{"formula": "Ga1 Mg1 N4 Sb1 Zn1", "sg": "No. 7", "xc": "r2SCAN+rVV10", "enthalpy of formation [eV per atom]": -0.42}
{"formula": "Cu1 K2 O8 V2", "sg": "No. 100", "xc": "r2SCAN+U", "enthalpy of formation [eV per atom]": -1.87}
{"formula": "Hf1 Sb2 Sr1", "sg": "No. 166", "xc": "r²SCAN", "enthalpy of formation [eV per atom]": -0.93}
{"formula": "Te2S", "sg": "C2", "xc": "r2SCAN+rVV10", "enthalpy of formation [eV per atom]": 0.02}
{"formula": "Ag1 H3 Zr2", "sg": "No. 164", "xc": "r²SCAN", "enthalpy of formation [eV per atom]": -0.41}
{"formula": "Pr2C24Br5", "sg": "C2/m", "xc": "r2SCAN+rVV10", "enthalpy of formation [eV per atom]": -0.41}
{"formula": "Mo1 O7 Te2", "sg": "No. 14", "xc": "r2SCAN+rVV10", "enthalpy of formation [eV per atom]": -1.49}
{"formula": "N5 Zr4", "sg": "No. 12", "case": "no spin", "xc": "r²SCAN", "enthalpy of formation [eV per atom]": -1.74}
{"formula": "Hg11 La1", "sg": "No. 141", "xc": "r²SCAN", "enthalpy of formation [eV per atom]": -0.09}
{"formula": "Rb2GdScO4", "sg": "P2/m", "xc": "r2SCAN+rVV10", "enthalpy of formation [eV per atom]": -2.94}
{"formula": "Ca2CuO2Br2", "sg": "P4/mnc", "xc": "r2SCAN+U+rVV10", "enthalpy of formation [eV per atom]": -2.20}
{"formula": "In2 N9 Ti8", "sg": "No. 164", "case": "no spin", "xc": "r²SCAN", "enthalpy of formation [eV per atom]": -1.63}
{"formula": "CaNiSn", "sg": "Pnma", "xc": "r²SCAN", "enthalpy of formation [eV per atom]": -0.50}
{"formula": "Gd3 Lu1 O16 Pa4", "sg": "No. 115", "xc": "r²SCAN", "enthalpy of formation [eV per atom]": -3.97}
{"formula": "Be1 Cd1 S2", "sg": "No. 33", "xc": "r2SCAN+rVV10", "enthalpy of formation [eV per atom]": -0.99}
{"formula": "As3 S4 W2", "sg": "No. 149", "xc": "r2SCAN+rVV10", "enthalpy of formation [eV per atom]": -0.59}
{"formula": "Mg4 O5 Zn1", "sg": "No. 87", "xc": "HSE", "enthalpy of formation [eV per atom]": -2.52}
{"formula": "Li6 O6 W1", "sg": "No. 148", "xc": "GGA-PBEsol", "enthalpy of formation [eV per atom]": -2.19}
{"formula": "Sr2FeTiO6", "sg": "P4/mmm", "xc": "r2SCAN+U", "enthalpy of formation [eV per atom]": -2.84}
{"formula": "Ag32 Bi1 N15 O16 S8", "sg": "No. 1", "xc": "r2SCANh", "enthalpy of formation [eV per atom]": -0.03}
{"formula": "CuFeMo2O8", "sg": "C2/c", "xc": "HSE", "enthalpy of formation [eV per atom]": -1.69}
{"formula": "Na2FeO4", "sg": "Fd-3m", "xc": "r2SCAN+U", "enthalpy of formation [eV per atom]": -1.26, "experiment": "Na2FeO4 (phase not stated): formation enthalpy -251 kcal/mol"}
{"formula": "Ag7 Ga3 Mg2", "sg": "No. 164", "xc": "r²SCAN", "enthalpy of formation [eV per atom]": -0.07}
{"formula": "Ag2 Hg7 Nb2 Pb5 S4", "sg": "No. 6", "xc": "r²SCAN", "enthalpy of formation [eV per atom]": -0.36}